Simulation summary

orthorhombic LiN (space group No. 71) | r2SCAN meta-GGA | volume per atom: 9 Å³/atom
monoclinic Mg3Ir2H5 (space group No. 8) | r2SCAN meta-GGA | mass per unit volume: 7.68 g cm⁻³ | E_hull (compound itself excluded from the hull): -14 meV per atom | cohesive energy per atom: 3.54 eV atom⁻¹ | D(E_F): 0.15 per eV per atom
rhombohedral hafnium monohydride (HfH) (space group No. 166) | DFT (PBEsol) | volume per atom: 12 Å³/atom
hexagonal LiAuGa (space group No. 194) | r2SCAN meta-GGA | net magnetization: 0.0 μB per atom